With r²SCAN, we obtain for MnRh2Si (P4/mmm, no. 123) a resistivity times mean free path along worst axis of 29.0 ×10⁻¹⁶ Ω m² and a spin polarisation of current of 81 %.
Calculations on Zn9Mg2Sr3 (Immm, no. 71) with r²SCAN yield a resistivity times mean free path along worst axis of 25.9 ×10⁻¹⁶ Ω m².
Calculations on Sr6MgGa2 (Immm) with r²SCAN yield a resistivity times mean free path along worst axis of 73.7 ×10⁻¹⁶ Ω m² and a spin polarisation of current of 76 %.
Calculations on Y3Rh9B2As (P-3m1) with r²SCAN yield a resistivity times mean free path along worst axis of 27.1 ×10⁻¹⁶ Ω m².
With r²SCAN, we obtain for Ga3Ti4Sc2N3 (C2/c, no. 15) a resistivity times mean free path along worst axis of 58.5 ×10⁻¹⁶ Ω m².
With r²SCAN, we obtain for AlZn2Hf (P4/mmm, no. 123) a resistivity times mean free path along worst axis of 17.9 ×10⁻¹⁶ Ω m².
Calculations on InCuSc (Pmma, no. 51) with r²SCAN yield a resistivity times mean free path along worst axis of 129 ×10⁻¹⁶ Ω m².
With r²SCAN, we obtain for Mg2Rh2AgZn5 (P4/mbm) a resistivity times mean free path along worst axis of 27.9 ×10⁻¹⁶ Ω m².
With r²SCAN, we obtain for Fe3Ni2Pt4 (C2/m) a resistivity times mean free path along worst axis of 17.0 ×10⁻¹⁶ Ω m² and a spin polarisation of current of 67 %.
With r²SCAN, we obtain for HoCuPb (P63mc) a resistivity times mean free path along worst axis of 127 ×10⁻¹⁶ Ω m².
With r²SCAN, we obtain for Ti3NbGa2N2 (P3m1) a resistivity times mean free path along worst axis of 28.7 ×10⁻¹⁶ Ω m².
With r²SCAN, we obtain for KIrPtGe2 (I-4m2) a resistivity times mean free path along worst axis of 82.3 ×10⁻¹⁶ Ω m².
With r²SCAN, we obtain for Al9Pd2Sr3 (Immm, no. 71) a resistivity times mean free path along worst axis of 28.5 ×10⁻¹⁶ Ω m².
Calculations on IrCoFeV (Pmmm, no. 47) with r²SCAN yield a resistivity times mean free path along worst axis of 12.4 ×10⁻¹⁶ Ω m² and a spin polarisation of current of -54 %.
With r²SCAN, we obtain for Ag3Pt2Sc4 (P-3m1, no. 164) a resistivity times mean free path along worst axis of 29.5 ×10⁻¹⁶ Ω m².
With r²SCAN, we obtain for Zn2Cu5Sc (P4/mmm, no. 123) a resistivity times mean free path along worst axis of 9.63 ×10⁻¹⁶ Ω m².
Calculations on SnY6Ge2Te3 (C2/m, no. 12) with r2SCAN+rVV10 yield a resistivity times mean free path along worst axis of 97.5 ×10⁻¹⁶ Ω m².
Calculations on GaPt7Ca2P3 (I-4m2, no. 119) with r²SCAN yield a resistivity times mean free path along worst axis of 221 ×10⁻¹⁶ Ω m².
Calculations on Ga2IrRuCa (P4/nmm, no. 129) with r²SCAN yield a resistivity times mean free path along worst axis of 31.9 ×10⁻¹⁶ Ω m² and a spin polarisation of current of 20 %.
Calculations on Sr2Pt8P (Amm2) with r²SCAN yield a resistivity times mean free path along worst axis of 36.6 ×10⁻¹⁶ Ω m².
With r²SCAN, we obtain for Au5AgBa8 (I-4, no. 82) a resistivity times mean free path along worst axis of 31.1 ×10⁻¹⁶ Ω m².
Calculations on copper silver selenide (C2/m, no. 12) with r²SCAN yield a resistivity times mean free path along worst axis of 505 ×10⁻¹⁶ Ω m².
Calculations on Ag2Cu3Pd6 (R-3m, no. 166) with r²SCAN yield a resistivity times mean free path along worst axis of 20.1 ×10⁻¹⁶ Ω m².
Calculations on BaPt2InGa (P4/nmm) with r²SCAN yield a resistivity times mean free path along worst axis of 30.1 ×10⁻¹⁶ Ω m².
With r²SCAN, we obtain for Pt6MnMo (P4/mmm, no. 123) a resistivity times mean free path along worst axis of 25.0 ×10⁻¹⁶ Ω m² and a spin polarisation of current of 30 %.
With r²SCAN, we obtain for Al3RuNi2 (P4/mmm, no. 123) a resistivity times mean free path along worst axis of 26.0 ×10⁻¹⁶ Ω m².
Calculations on Ir2Dy7Te2 (Imm2, no. 44) with r²SCAN yield a resistivity times mean free path along worst axis of 98.5 ×10⁻¹⁶ Ω m².
With r²SCAN, we obtain for Ga4Ag3Mg2 (C2/m, no. 12) a resistivity times mean free path along worst axis of 16.2 ×10⁻¹⁶ Ω m².
With r²SCAN, we obtain for Ca2IrSi3 (Fmmm) a resistivity times mean free path along worst axis of 74.5 ×10⁻¹⁶ Ω m².
With r²SCAN, we obtain for SrAu2 (Imma) a resistivity times mean free path along worst axis of 28.0 ×10⁻¹⁶ Ω m².
With r²SCAN, we obtain for CoNdC2 (Cc, no. 9) a resistivity times mean free path along worst axis of 242 ×10⁻¹⁶ Ω m².
With r²SCAN, we obtain for Au2Pd3Ti4 (C2/m, no. 12) a resistivity times mean free path along worst axis of 25.0 ×10⁻¹⁶ Ω m².